Simulation summary

When a sheet of C (+2% uniaxial strain in its plane, at right angles to a shortest lattice vector, other dimensions held) is calculated with DFT (PBEsol), the lowest optical phonon at the zone centre (negative if imaginary) is 875.7 cm⁻¹.
We ran DFT (PBE) on SnSi<sub>2</sub>Ge<sub>3</sub> (I-4m2, No. 119) (-1.5% biaxial strain in the (001) plane) and found that its lowest optical phonon at the zone centre (negative if imaginary) is 61.42 cm⁻¹.